(010) Y<sub>2</sub>Rh<sub>2</sub>In surface (space group Immm, No. 71), 5.8 Å thick film
functional: PBEsol
work function: 3.87 eV

(100) BaZnTiSe<sub>4</sub> surface (space group P4/nbm, No. 125), 8.1 Å thick film
functional: r2SCAN
ionization potential: 6.09 eV

Na3MoCl6 (space group P-31c), V substituting for Mo, 1 in 4
functional: LDA
net spin moment of the cell: 11 μB
largest spin moment on one atom: 2.495 μB

Mg7Sc (space group Fm-3m), neutral Sc vacancy, 64-atom cell
functional: LAK
density of states within about 0.4 eV of the Fermi level: 0.621 states/eV per atom